Simulation summary

Task: estimate the r2SCAN+SOC result for the (11-20) surface of Hf3TiP4 in P3m1 (7.2 Å film).
Answer: work function 4.1 eV

Task: estimate the r²SCAN result for a (001) slab of RbSrCl3 in Pnma (7.6 Å thick).
Answer: CBM depth below vacuum 1.7 eV